Compound & Symmetry & Case & Theory & Remark & Result \\
\hline
Rb$_{2}$BeO$_{2}$ & Ibam & - & PBEsol & - & bulk modulus 27 GPa \\
In$_{6}$WO$_{12}$ & R$\bar{3}$ & -3.6% axial strain along [0001] at fixed cross-section & PBEsol & - & static relative permittivity 36.8 \\
ScCuSe$_{2}$ & C2/m & - & HSE06 & - & mean separation ⟨d⟩ between copper and its 5 closest neighbors 2.508 Å \\
Ag$_{2}$SCl$_{6}$ & C2/m & - & PBEsol & - & average electron effective mass 0.75 mₑ \\
Ir2CdAl & Cmmm & - & HSE06 & - & calculated bandgap 0.00 eV \\
Ba$_{4}$Hg & I4/m & at the lattice parameters of Ba$_{4}$Zn & r2SCAN & - & density of states within about 0.2 eV of the Fermi energy 1.093 states/eV per atom \\
ZrRh$_{3}$ & R$\bar{3}$m & - & r2SCAN+SOC & - & density of states within about 0.4 eV of the Fermi energy 0.839 states/eV per atom \\
PbAgO$_{2}$ & P4/mmm & - & r2SCAN & without LO-TO splitting & highest Γ-point phonon frequency 531 cm-1 \\
NaIrTe2 & R3m & - & r2SCAN & - & hole effective mass (harmonic mean over directions) 0.570 mₑ \\
HfNiP & P$\bar{6}$m2 & - & HSE06 & - & average volume per atom 14.3 Å³/atom \\
Cs$_{8}$AsPI$_{2}$ & C2/m & - & r2SCAN & - & highest phonon frequency at q = 0 for the cell used in the calculation 175.0 cm-1; energy relative to the composition-weighted average of Cs$_{4}$AsI and Cs$_{4}$PI in their R$\bar{3}$m forms 0.161 meV per atom \\
Sc$_{2}$O & P6$_{3}$mc & - & HSE06 & - & formation energy -1.97 eV atom⁻¹ \\